Calculations on a freestanding (011)-oriented antipolar Pbca HfO$_{2}$ thin film with a thickness of 8 cation layers (orientation given for a 10.0 × 5.2 × 5.0 Å bulk cell, each surface carrying 6 adsorbed H$_{2}$O per 72 Å²) with LDA on r²SCAN+rVV10 geometries (remark: not checked against measurements; some molecules are loosely bound and turn easily; sensitive to the arrangement of H) yield a vacuum-level difference ΔE$_{vac}$ between the two sides (absolute value) of 0.00 eV.
With HSE06 on r²SCAN+rVV10 geometries, we obtain for a slab model of the monoclinic Hf$_{0.5}$Zr$_{0.5}$O$_{2}$ (001) surface (P21/c, free-standing, 2 cation layers) (alternating Hf and Zr planes, 2 H$_{2}$O adsorbed per 27 Å² cell on each surface) (remark: not checked against measurements; sensitive to the arrangement of H) a vacuum-level difference ΔE$_{vac}$ between the two sides (absolute value) of 0.11 eV.